Relaxed structures from a DFT study of a regular Si-O bond near the interface of SiO2 on the polar faces of Al0.25Ga0.75N

They can include metastable forms and reference structures, such as a clean host or a free molecule. Learned potentials proposed many of the starting structures, and made any amorphous part.

A reaction's end (Al20FGa59H7N75O73Si33), relaxed in r2SCAN:
268
Lattice="11.4786 0 0 -0.4415 11.4701 0 0.8757 -0.6175 24.9292" pbc="T T T"
N 2.256 8.844 0.421
N 8.456 7.191 0.484
N 4.58 11.06 0.57
N 9.36 4.162 0.661
N 6.203 4.897 0.725
N 3.256 5.719 0.697
N 0.117 6.449 0.678
N 5.387 7.931 0.664
N 1.825 0.408 0.849
N 7.18 1.905 0.847
N 0.991 3.395 0.829
N 10.714 9.567 0.818
N 7.739 10.322 0.807
N 10.33 1.14 0.911
N 4.089 2.704 0.947
Ga 7.99 5.412 1.237
Ga 1.879 7.032 1.244
Ga 10.254 7.716 1.217
Ga 4.052 9.296 1.197
Ga 6.75 0.086 1.331
Ga 3.696 0.851 1.287
Ga 11.111 4.702 1.319
Ga 7.175 8.519 1.295
Al 1.007 10.063 1.272
Al 0.548 1.659 1.445
Ga 8.966 2.398 1.386
Ga 2.74 3.981 1.415
Al 4.978 6.175 1.359
Al 9.441 10.858 1.407
Ga 5.868 3.173 1.484
N 7.984 5.452 3.22
N 1.926 7.016 3.229
N 10.228 7.724 3.191
N 7.108 8.489 3.237
N 4.057 9.228 3.197
N 1.052 9.986 3.182
N 6.722 0.094 3.278
N 3.675 0.859 3.263
N 0.579 1.652 3.305
N 8.922 2.413 3.326
N 2.758 4.004 3.346
N 11.122 4.695 3.263
N 4.958 6.221 3.259
N 9.393 10.801 3.278
N 5.858 3.211 3.394
Al 5.372 7.991 3.849
Ga 10.729 9.507 3.839
Ga 1.899 0.333 3.862
Ga 10.272 1.131 3.903
Ga 7.158 1.88 3.949
Ga 4.071 2.658 3.931
Ga 0.982 3.444 3.933
Ga 9.343 4.216 3.905
Al 6.269 4.979 3.905
Al 3.212 5.754 3.895
Ga 0.119 6.486 3.856
Ga 8.465 7.224 3.868
Al 2.332 8.762 3.861
Ga 7.61 10.28 3.889
Ga 4.519 11.024 3.898
N 1.879 0.345 5.806
N 10.258 1.124 5.832
N 9.389 4.223 5.85
N 6.269 4.974 5.799
N 3.176 5.763 5.798
N 0.138 6.456 5.828
N 8.464 7.244 5.815
N 5.354 8.029 5.759
N 2.347 8.74 5.782
N 10.712 9.517 5.781
N 7.56 10.316 5.838
N 7.132 1.846 5.883
N 4.057 2.653 5.872
N 0.943 3.455 5.863
N 4.535 11.01 5.866
Ga 0.553 1.633 6.444
Ga 8.923 2.408 6.436
Ga 2.729 3.967 6.45
Al 11.128 4.706 6.438
Al 1.875 6.993 6.416
Ga 10.245 7.741 6.423
Al 4.076 9.253 6.435
Ga 0.997 10.027 6.426
Ga 9.367 10.792 6.41
Al 6.704 0.093 6.454
Ga 3.639 0.847 6.467
Ga 5.839 3.192 6.482
Ga 8.022 5.464 6.499
Ga 4.955 6.246 6.49
Ga 7.122 8.511 6.462
N 6.691 0.113 8.344
N 11.124 4.679 8.322
N 1.878 6.98 8.322
N 9.358 10.786 8.336
N 3.597 0.887 8.434
N 0.574 1.594 8.384
N 8.912 2.4 8.353
N 5.801 3.23 8.441
N 2.761 3.929 8.39
N 10.208 7.758 8.359
N 7.08 8.483 8.418
N 4.105 9.221 8.351
N 0.986 10.084 8.381
N 7.971 5.437 8.45
N 5.003 6.235 8.481
Ga 10.235 1.112 8.945
Al 4.059 2.683 8.949
Ga 0.064 6.478 8.926
Al 1.853 0.356 8.992
Ga 7.147 1.907 9.006
Ga 0.975 3.406 9.013
Ga 9.358 4.174 9.014
Ga 3.215 5.701 9.042
Ga 2.304 8.782 8.954
Ga 10.676 9.532 9.008
Ga 7.586 10.288 8.966
Ga 4.505 11.027 8.99
Al 6.264 4.951 9.141
Ga 8.452 7.233 9.071
Al 5.377 7.997 9.109
N 4.033 2.696 10.809
N 11.577 6.511 10.842
N 1.845 0.367 10.925
N 10.223 1.133 10.852
N 7.2 1.908 10.944
N 9.383 4.113 10.932
N 2.27 8.746 10.913
N 7.596 10.305 10.881
N 0.949 3.337 10.954
N 3.147 5.742 11.04
N 8.468 7.225 11.006
N 10.661 9.56 10.954
N 4.46 10.999 10.982
N 6.265 4.933 11.118
N 5.331 8.046 11.058
Al 1.811 6.987 11.22
Ga 3.646 0.92 11.29
Ga 6.704 0.125 11.514
Al 0.474 1.58 11.506
Al 8.95 2.376 11.545
Ga 11.155 4.699 11.501
Ga 9.337 10.84 11.481
Ga 5.787 3.08 11.604
Ga 7.174 8.537 11.633
Al 3.969 9.259 11.636
Ga 0.945 10.044 11.559
Ga 2.695 3.893 11.671
Ga 8.125 5.415 11.691
Ga 10.242 7.753 11.696
Ga 4.932 6.237 11.808
O 5.294 2.136 13.129
O 11.654 1.141 13.15
H 2.772 3.777 13.191
O 11.43 5.183 13.232
H 10.422 7.847 13.209
O 6.836 -0.166 13.276
O 9.187 2.162 13.255
O 3.374 9.193 13.275
O 8.743 5.322 13.4
O 7.556 8.893 13.398
F 0.758 9.949 13.382
O 4.931 6.288 13.657
O 9.053 11.081 13.657
Si 10.241 1.146 13.922
Si 7.497 10.386 13.98
Si 10.146 5.271 14.192
Si 5.387 2.357 14.72
H 1.124 9.731 14.837
O 6.478 3.56 14.941
Si 3.342 9.168 14.857
Si 4.319 6.311 15.144
O 3.871 2.664 15.218
O 10.278 4.013 15.206
O 10.197 6.563 15.218
O 3.144 5.188 15.28
O 4.269 10.338 15.361
O 10.633 1.467 15.466
O 3.552 7.721 15.455
O 7.006 10.437 15.531
O 1.743 9.495 15.612
O 5.913 1.143 15.653
O 1.28 3.188 15.661
Si 2.81 3.702 15.844
Si 11.18 2.936 15.972
Si 5.57 11.051 16.008
O 7.955 5.504 16.066
Si 7.309 4.004 16.251
O 5.375 6.288 16.398
Si 9.095 6.644 16.381
O 8.683 8.227 16.594
O 10.902 9.698 16.707
O 8.35 2.898 16.807
Si 0.94 9.384 17.18
O 3.093 3.762 17.419
Si 9.449 9.381 17.439
O 6.219 4.106 17.46
O 10.832 3.037 17.565
O 5.365 10.717 17.557
Si 5.814 5.628 17.828
O 9.672 6.221 17.838
O 8.556 10.695 17.783
O 1.107 7.946 17.906
Si 9.305 2.916 18.131
O 1.58 10.539 18.122
O 7.112 6.229 18.641
Si 3.243 4.617 18.758
O 4.532 5.604 18.8
O 1.954 5.581 18.913
O 9.925 8.871 18.906
O 9.17 1.558 18.98
Si 8.645 5.752 19.007
Si 5.596 -0.358 19.098
O 8.837 4.141 19.103
Si 8.604 0.065 19.151
O 4.604 0.928 19.191
Si 1.498 7.08 19.274
O 7.058 0.131 19.546
Si 1.812 -0.354 19.663
O 2.164 1.206 19.848
O 3.444 3.466 19.857
O 2.734 7.873 19.939
O 4.625 9.76 19.853
Si 3.634 1.886 20.091
O 11.322 10.839 20.052
Si 10.103 9.807 20.229
O 11.745 6.857 20.322
O 9.093 6.467 20.379
O 8.825 10.755 20.412
Si 3.388 9.143 20.708
O 2.274 10.318 20.728
Si 10.369 7.109 21.137
O 10.296 8.71 21.374
O 4.286 1.906 21.559
O 5.724 -0.257 22.104
O 3.652 8.67 22.241
Si 5.214 1.164 22.627
O 10.209 6.474 22.654
O 6.153 8.634 23.135
O 5.327 4.176 23.215
O 1.547 7.311 23.201
O 8.76 4.111 23.345
O 11.481 4.235 23.267
O 2.73 4.715 23.313
O 6.429 1.932 23.38
O 10.151 1.912 23.359
O 7.41 6.266 23.376
O 8.167 -0.557 23.537
O 1.517 0.885 23.468
O 4.678 6.602 23.51
O 8.745 8.342 23.5
Si 2.674 8.39 23.529
Ga 5.985 10.365 23.525
O 1.976 9.874 23.619
O 10.307 10.369 23.597
Ga 7 3.722 23.714
Ga 1.157 5.572 23.657
Si 8.965 6.761 23.674
O 4.097 0.662 23.767
Si 10.181 3.458 23.773
Si 4.181 5.075 23.823
Si 6.144 7.232 23.815
Ga 11.251 0.608 23.865
Si 2.676 -0.052 24.022
Si 8.834 9.866 23.966
H 1.897 2.768 24.733
H 11.539 9.039 24.726
H 8.015 1.261 24.751
H 5.053 2.141 24.864

A reaction's end (Al20FGa59H7N75O73Si33), relaxed in r2SCAN:
268
Lattice="11.4786 0 0 -0.4415 11.4701 0 0.8757 -0.6175 24.9292" pbc="T T T"
N 2.277 8.836 0.442
N 8.477 7.174 0.486
N 4.602 11.055 0.579
N 9.382 4.153 0.678
N 6.222 4.892 0.743
N 3.274 5.715 0.716
N 0.139 6.443 0.696
N 5.404 7.926 0.679
N 1.012 3.392 0.842
N 10.733 9.56 0.836
N 7.763 10.317 0.829
N 1.852 0.409 0.862
N 10.352 1.131 0.921
N 7.202 1.9 0.86
N 4.109 2.698 0.955
Ga 8.011 5.404 1.248
Ga 10.272 7.71 1.226
Ga 4.073 9.294 1.209
Ga 6.771 0.08 1.338
Ga 3.72 0.846 1.297
Ga 11.133 4.697 1.331
Ga 1.899 7.029 1.26
Ga 7.199 8.51 1.298
Al 1.029 10.062 1.278
Ga 8.99 2.389 1.395
Ga 2.762 3.975 1.426
Al 4.998 6.171 1.372
Al 9.463 10.852 1.423
Al 0.571 1.655 1.451
Ga 5.888 3.167 1.494
N 8.009 5.45 3.235
N 1.949 7.016 3.248
N 10.251 7.722 3.206
N 7.133 8.485 3.247
N 4.081 9.227 3.212
N 1.077 9.985 3.194
N 6.747 0.09 3.289
N 3.7 0.856 3.275
N 0.603 1.649 3.314
N 8.948 2.409 3.339
N 11.146 4.693 3.278
N 4.981 6.221 3.273
N 9.42 10.798 3.298
N 5.884 3.208 3.406
N 2.782 4.002 3.359
Ga 1.924 0.331 3.869
Ga 10.3 1.129 3.915
Ga 4.096 2.655 3.937
Ga 1.006 3.439 3.942
Ga 9.367 4.213 3.914
Al 6.292 4.978 3.914
Al 3.237 5.753 3.906
Ga 0.142 6.484 3.866
Ga 8.488 7.224 3.879
Al 5.396 7.991 3.859
Al 2.357 8.763 3.875
Ga 10.757 9.504 3.853
Ga 7.634 10.276 3.898
Ga 4.546 11.022 3.908
Ga 7.184 1.876 3.955
N 1.908 0.344 5.815
N 10.291 1.124 5.848
N 6.293 4.977 5.81
N 3.203 5.765 5.811
N 0.164 6.457 5.844
N 8.491 7.249 5.832
N 5.381 8.032 5.773
N 2.376 8.744 5.801
N 10.745 9.518 5.802
N 7.162 1.846 5.891
N 4.084 2.654 5.878
N 0.969 3.451 5.874
N 9.416 4.222 5.862
N 7.588 10.314 5.853
N 4.565 11.011 5.877
Ga 8.951 2.406 6.443
Al 11.156 4.705 6.444
Al 1.903 6.996 6.425
Ga 10.272 7.743 6.434
Ga 1.031 10.033 6.446
Ga 9.395 10.793 6.417
Al 6.733 0.094 6.465
Ga 3.667 0.846 6.472
Ga 0.588 1.628 6.461
Ga 5.866 3.19 6.482
Ga 2.756 3.967 6.452
Ga 8.049 5.465 6.502
Ga 4.982 6.253 6.501
Ga 7.144 8.512 6.476
Al 4.106 9.259 6.452
N 11.156 4.682 8.331
N 1.906 6.984 8.335
N 9.391 10.79 8.347
N 6.726 0.118 8.357
N 3.633 0.892 8.429
N 0.62 1.587 8.408
N 8.945 2.398 8.364
N 5.83 3.229 8.439
N 2.786 3.931 8.391
N 10.236 7.764 8.38
N 7.098 8.487 8.441
N 4.137 9.235 8.371
N 1.03 10.095 8.414
N 8 5.442 8.456
N 5.031 6.251 8.498
Al 4.083 2.678 8.946
Ga 0.097 6.478 8.924
Al 1.918 0.369 9.038
Ga 10.276 1.115 8.954
Ga 7.177 1.913 9.014
Ga 1.007 3.404 9.022
Ga 9.388 4.175 9.008
Ga 3.244 5.697 9.04
Ga 2.346 8.781 8.967
Ga 10.716 9.548 9.006
Ga 7.617 10.292 8.974
Ga 4.531 11.051 9.014
Al 6.288 4.949 9.129
Ga 8.469 7.238 9.069
Al 5.391 8.015 9.148
N 4.05 2.717 10.79
N 10.273 1.134 10.862
N 9.411 4.114 10.922
N 0.128 6.517 10.858
N 2.314 8.73 10.936
N 7.643 10.299 10.888
N 1.934 0.376 10.995
N 7.232 1.92 10.964
N 0.971 3.335 10.965
N 3.173 5.736 11.032
N 8.485 7.231 11.022
N 10.716 9.573 10.964
N 4.512 11.037 10.983
N 6.289 4.925 11.091
N 5.328 8.08 11.132
Al 1.853 6.977 11.225
Ga 6.754 0.123 11.513
Ga 3.757 0.974 11.482
Al 0.524 1.572 11.535
Al 8.991 2.378 11.545
Ga 11.173 4.687 11.508
Ga 9.373 10.85 11.491
Ga 5.791 3.075 11.587
Ga 10.263 7.753 11.587
Ga 1.031 10.05 11.555
Ga 2.725 3.896 11.664
Ga 8.127 5.396 11.665
Ga 7.186 8.554 11.671
Al 3.959 9.36 11.71
Ga 4.959 6.223 11.799
O 5.112 1.986 13.043
O 11.717 1.082 13.173
O 9.264 2.158 13.244
H 2.772 3.767 13.183
O 11.39 5.213 13.231
H 10.456 7.935 13.181
O 3.119 9.753 13.236
O 6.925 -0.14 13.274
H 11.199 8.772 13.336
O 8.705 5.28 13.373
O 7.621 8.906 13.424
F 0.476 9.52 13.403
O 5.025 6.03 13.62
O 9.123 11.066 13.644
Si 10.293 1.13 13.931
Si 7.562 10.406 14.005
Si 10.097 5.253 14.182
Si 5.259 2.215 14.662
O 3.269 7.608 14.714
O 6.434 3.358 14.828
Si 3.21 9.216 14.782
Si 4.194 6.303 14.978
O 3.786 2.634 15.192
O 10.219 4.012 15.202
O 3.082 5.145 15.244
O 10.113 6.577 15.156
O 4.642 9.77 15.235
O 5.646 0.914 15.524
O 10.61 1.466 15.48
O 7.119 10.529 15.559
O 1.206 3.188 15.674
Si 2.746 3.682 15.842
O 7.825 5.547 15.926
O 2.02 9.559 15.854
Si 5.564 10.871 15.95
Si 11.113 2.945 15.996
Si 7.187 4.029 16.109
O 5.134 6.522 16.322
Si 8.999 6.663 16.313
O 8.705 8.262 16.572
O 10.99 9.67 16.678
O 8.211 2.968 16.776
O 6.003 4.23 17.203
Si 1.059 9.408 17.166
O 3.006 3.755 17.416
Si 9.544 9.393 17.404
O 5.219 10.656 17.495
O 10.701 3.072 17.568
Si 5.664 5.743 17.675
O 8.645 10.716 17.735
O 9.547 6.164 17.755
O 1.136 7.947 17.925
Si 9.16 2.953 18.105
O 1.525 10.549 18.244
O 6.994 6.269 18.5
O 4.446 5.646 18.72
Si 3.19 4.616 18.75
O 9.029 1.584 18.929
Si 8.506 5.771 18.938
O 9.976 8.903 18.893
Si 5.53 -0.41 19.043
O 1.897 5.559 18.974
Si 8.578 0.048 19.079
O 8.662 4.159 19.086
O 4.579 0.904 19.184
Si 1.448 7.08 19.286
O 7.021 0.025 19.428
Si 1.783 -0.347 19.76
O 3.475 3.463 19.832
O 4.566 9.729 19.841
O 2.159 1.215 19.938
O 2.66 7.852 20.029
Si 3.641 1.882 20.099
Si 10.076 9.827 20.234
O 11.304 10.861 20.211
O 8.974 6.503 20.296
O 11.65 6.861 20.289
O 8.792 10.778 20.364
Si 3.35 9.133 20.74
O 2.268 10.331 20.82
Si 10.263 7.108 21.077
O 10.171 8.699 21.366
O 4.338 1.921 21.551
O 5.766 -0.256 22.097
O 3.668 8.671 22.273
Si 5.243 1.16 22.622
O 10.134 6.439 22.584
O 6.166 8.627 23.147
O 5.339 4.168 23.237
O 1.553 7.309 23.227
O 11.484 4.253 23.283
O 2.744 4.701 23.335
O 6.45 1.925 23.396
O 10.178 1.909 23.375
O 8.773 4.102 23.372
O 7.402 6.248 23.39
O 1.538 0.882 23.488
O 4.682 6.596 23.529
O 8.747 8.324 23.544
Si 2.687 8.383 23.55
Ga 6.006 10.36 23.523
O 8.19 -0.568 23.557
O 10.329 10.351 23.613
Ga 7.013 3.714 23.727
Ga 1.178 5.569 23.669
Si 8.961 6.738 23.67
O 1.98 9.862 23.661
O 4.12 0.647 23.756
Si 10.198 3.454 23.789
Si 4.194 5.068 23.842
Si 6.149 7.227 23.829
Ga 11.27 0.593 23.869
Si 2.7 -0.059 24.03
Si 8.855 9.852 23.984
H 1.918 2.766 24.746
H 11.556 9.035 24.744
H 8.035 1.258 24.764
H 5.076 2.132 24.871

A reaction's end (Al20FGa59H7N75O73Si33), relaxed in r2SCAN:
268
Lattice="11.4786 0 0 -0.4415 11.4701 0 0.8757 -0.6175 24.9292" pbc="T T T"
N 8.516 7.176 0.513
N 2.331 8.839 0.458
N 4.665 11.074 0.581
N 9.445 4.156 0.683
N 6.275 4.899 0.745
N 3.334 5.72 0.723
N 0.195 6.443 0.716
N 5.447 7.95 0.69
N 1.923 0.423 0.885
N 10.421 1.133 0.927
N 7.271 1.912 0.861
N 4.18 2.698 0.943
N 1.079 3.397 0.85
N 10.79 9.566 0.854
N 7.826 10.347 0.861
Ga 10.332 7.714 1.238
Ga 4.13 9.317 1.221
Ga 3.792 0.853 1.311
Ga 11.197 4.698 1.345
Ga 8.07 5.4 1.257
Ga 1.96 7.035 1.271
Ga 7.253 8.532 1.313
Al 1.092 10.071 1.287
Ga 6.828 0.097 1.352
Ga 9.062 2.393 1.406
Ga 2.836 3.975 1.424
Al 5.062 6.184 1.375
Al 9.532 10.862 1.448
Al 0.638 1.663 1.464
Ga 5.956 3.174 1.495
N 8.104 5.453 3.241
N 10.342 7.732 3.216
N 4.175 9.242 3.227
N 1.168 9.993 3.204
N 6.84 0.102 3.304
N 3.796 0.864 3.287
N 0.693 1.656 3.326
N 9.044 2.413 3.35
N 11.238 4.697 3.289
N 5.076 6.231 3.278
N 2.04 7.027 3.254
N 7.226 8.497 3.262
N 9.517 10.808 3.318
N 5.979 3.211 3.406
N 2.878 4.005 3.358
Ga 2.019 0.339 3.875
Ga 10.396 1.136 3.94
Ga 4.195 2.662 3.944
Ga 1.103 3.446 3.95
Ga 9.463 4.216 3.928
Al 6.391 4.981 3.912
Al 3.33 5.761 3.899
Ga 0.236 6.492 3.87
Ga 8.586 7.228 3.885
Al 5.493 8.002 3.867
Al 2.454 8.774 3.883
Ga 10.853 9.512 3.869
Ga 7.733 10.289 3.911
Ga 4.645 11.034 3.925
Ga 7.283 1.884 3.969
N 2.034 0.354 5.821
N 6.422 4.973 5.805
N 3.319 5.776 5.799
N 0.287 6.468 5.84
N 8.621 7.251 5.837
N 5.51 8.042 5.784
N 2.504 8.757 5.812
N 10.87 9.527 5.818
N 10.417 1.13 5.874
N 7.291 1.85 5.906
N 4.213 2.66 5.884
N 1.09 3.462 5.882
N 9.537 4.224 5.875
N 7.723 10.328 5.866
N 4.698 11.023 5.898
Ga 2.884 3.978 6.443
Al 11.279 4.722 6.448
Al 2.023 7.006 6.422
Al 6.875 0.1 6.486
Ga 3.792 0.855 6.48
Ga 0.721 1.637 6.475
Ga 9.079 2.41 6.471
Ga 5.999 3.191 6.493
Ga 8.173 5.471 6.512
Ga 5.105 6.244 6.469
Ga 10.405 7.748 6.451
Ga 7.29 8.525 6.472
Al 4.238 9.271 6.458
Ga 1.158 10.047 6.457
Ga 9.528 10.798 6.455
N 11.296 4.712 8.33
N 2.047 7 8.331
N 6.905 0.118 8.388
N 3.79 0.899 8.438
N 0.79 1.604 8.419
N 9.097 2.397 8.396
N 2.946 3.951 8.371
N 5.181 6.228 8.445
N 10.402 7.77 8.392
N 7.288 8.502 8.43
N 4.306 9.25 8.395
N 1.194 10.112 8.419
N 9.558 10.793 8.391
N 5.991 3.219 8.453
N 8.144 5.446 8.466
Al 4.231 2.692 8.941
Ga 2.489 8.788 8.947
Ga 10.453 1.128 8.979
Ga 1.161 3.447 8.991
Ga 9.542 4.184 9.021
Ga 3.39 5.72 9.024
Ga 0.249 6.492 8.976
Al 5.591 7.968 9.04
Ga 10.899 9.54 9.049
Ga 7.793 10.294 9.036
Ga 4.707 11.096 9.01
Al 2.08 0.376 9.077
Ga 7.335 1.909 9.06
Al 6.43 4.948 9.127
Ga 8.646 7.24 9.082
N 4.205 2.73 10.773
N 10.494 1.164 10.883
N 1.151 3.43 10.907
N 9.569 4.122 10.931
N 0.31 6.545 10.915
N 2.554 8.76 10.939
N 2.114 0.396 11.032
N 7.387 1.899 11.035
N 3.337 5.779 10.995
N 8.667 7.226 11.018
N 5.557 7.996 10.971
N 10.954 9.557 10.985
N 7.858 10.294 10.98
N 4.718 11.051 11.027
N 6.416 4.922 11.098
Al 4.285 9.279 11.247
Al 2.03 7.021 11.273
Al 0.757 1.688 11.495
Ga 11.328 4.718 11.547
Ga 9.642 10.858 11.493
Ga 3.92 1.006 11.561
Al 9.172 2.384 11.564
Ga 5.928 3.069 11.575
Ga 2.89 3.947 11.623
Ga 8.265 5.403 11.643
Ga 7.357 8.505 11.634
Ga 6.978 0.101 11.661
Ga 10.446 7.777 11.732
Ga 1.224 10.052 11.686
Ga 5.091 6.215 11.806
O 5.052 1.867 13.02
H 2.948 3.897 13.139
O 0.6 1.716 13.207
O 9.412 2.082 13.248
O 11.361 5.157 13.303
H 10.411 7.918 13.257
O 10.51 -0.316 13.4
O 7.119 -0.188 13.435
O 8.663 5.173 13.379
O 7.074 8.627 13.431
O 1.475 9.478 13.404
O 4.929 6.13 13.634
Si 10.679 1.325 13.873
H 9.651 10.568 14.065
Si 10.039 5.205 14.214
Si 6.979 9.969 14.294
Si 5.072 2.229 14.629
O 3.22 7.819 14.574
O 6.261 3.352 14.736
Si 2.424 9.24 14.673
O 3.543 10.436 14.667
Si 4.052 6.456 14.955
F 8.435 10.171 14.973
O 3.607 2.749 15.08
O 2.927 5.296 15.231
O 9.981 6.522 15.197
O 10.093 3.978 15.265
O 10.774 1.463 15.476
O 5.958 9.92 15.538
O 5.433 0.957 15.553
O 1.081 3.378 15.827
Si 2.637 3.814 15.831
O 7.627 5.516 15.848
Si 4.659 10.861 15.775
Si 6.981 4.024 16.037
Si 11.019 2.967 16.091
O 1.663 9.308 16.077
Si 8.813 6.562 16.301
O 4.914 6.611 16.369
O 8.393 8.116 16.572
O 7.992 2.955 16.699
O 10.661 9.575 16.656
O 5.776 4.251 17.099
Si 0.655 9.309 17.315
Si 9.199 9.314 17.321
O 4.136 10.59 17.271
O 3.012 3.787 17.384
O 8.29 10.639 17.531
O 10.454 2.953 17.621
Si 5.447 5.735 17.67
O 9.34 6.042 17.747
Si 8.876 2.865 18.063
O 0.753 7.867 18.065
O 1.069 10.495 18.365
O 6.796 6.21 18.489
Si 4.962 -0.457 18.788
Si 8.127 -0.068 18.843
O 8.589 1.473 18.812
Si 3.006 4.573 18.774
O 4.282 5.582 18.784
O 9.627 8.896 18.838
O 6.539 -0.193 18.856
O 1.675 5.48 18.945
Si 8.29 5.674 18.93
O 4.221 0.95 19.094
O 8.394 4.055 19.07
Si 1.207 6.976 19.342
O 4.103 9.79 19.773
Si 1.364 -0.445 19.905
O 3.106 3.389 19.861
O 2.472 7.696 20.047
O 1.903 1.064 20.167
Si 3.357 1.823 20.155
Si 9.631 9.812 20.183
O 8.271 10.679 20.181
O 8.775 6.377 20.299
O 10.839 10.888 20.293
O 11.441 6.803 20.371
Si 3.026 9.05 20.729
O 1.771 10.066 20.896
Si 10.02 7.071 21.069
O 9.773 8.661 21.295
O 4.243 1.871 21.511
O 5.813 -0.235 22.04
O 3.574 8.658 22.215
Si 5.233 1.163 22.56
O 10.03 6.441 22.584
O 6.124 8.653 23.148
O 5.373 4.215 23.216
O 6.43 1.953 23.33
O 11.491 4.29 23.268
O 1.54 7.319 23.281
O 10.243 1.908 23.382
O 8.796 4.077 23.388
O 2.773 4.705 23.353
O 7.385 6.252 23.419
O 1.59 0.875 23.502
O 4.674 6.631 23.55
Ga 6.042 10.401 23.491
O 8.235 -0.559 23.561
O 8.704 8.329 23.636
Si 2.702 8.372 23.571
O 10.366 10.333 23.609
O 4.171 0.618 23.738
Ga 7.031 3.719 23.717
Ga 1.206 5.569 23.687
Si 8.935 6.743 23.723
O 2.016 9.857 23.724
Si 10.236 3.455 23.793
Si 4.225 5.087 23.85
Si 6.148 7.258 23.842
Ga 11.321 0.578 23.873
Si 8.892 9.864 24.017
Si 2.75 -0.06 24.056
H 8.121 1.262 24.764
H 1.983 2.767 24.754
H 11.613 9.04 24.763
H 5.153 2.115 24.858
